Calculated properties

With r2SCAN, we obtain for Li_i diffusion in Nb1 Si2 (P6222) a m_Li at the TS of 0 μ_B, a saddle-point relaxation volume of 13.6 Å^3, a closest Li-Si contact in the saddle-point configuration of 2.08 angstrom and a closest Li-Nb contact in the saddle-point configuration of 2.42 angstrom. With r2SCAN, we obtain for a single additional Li atom in B2 Nb1 (P6/mmm) (on a B site, having kicked out the B atom) an atomic magnetic moment of lithium of 0 μ_B, an Ω_rel of 14.4 Å^3 and a minimum Li-B distance of 1.95 angstrom.